## unsupported defect-free monolayer hexagonal BN carrying a single bromine atom
transition-state theory on HSE06-D3(BJ) on r2SCAN+rVV10 geometries results
remark: not checked against measurements; bonds of the sheet break open; the atom probably desorbs more easily than it passes; rough, by a factor of ten or more; no tunnelling
log₁₀ of the rate in s⁻¹ of crossing the membrane's permeation barrier from the landing site (T = 25 °C): -173.2
log₁₀ of the rate in s⁻¹ of crossing the membrane's permeation barrier from the landing site (T = 400 °C): -70.5